Calculated properties

Within r2SCAN+rVV10, a shorted capacitor of wurtzite Al0.67Sc0.33N (0001) between Ti-ended TiN(111) electrodes (8 cation planes thick, ordered alloy with zigzag chains of the rarer cation, rock-salt TiN strained to fit the film, single domain, with Si in place of all the outermost cations at its top interface, polarized away from the top interface, at the interface that the polarization points toward) (remark: not checked against measurements; the electrode is strained by up to 5.6%; an interface reacted) is found to have an areal density of contacts from the film's Sc to the electrode's Ti of 25.3 per nm², a shortest length of contacts from the film's Sc to the electrode's Ti of 2.77 Å, a mean length of contacts from the film's Sc to the electrode's Ti of 3.68 Å, an areal density of contacts from the film's Al to the electrode's Ti of 21.7 per nm², a shortest length of contacts from the film's Al to the electrode's Ti of 3.00 Å and a mean length of contacts from the film's Al to the electrode's Ti of 3.02 Å.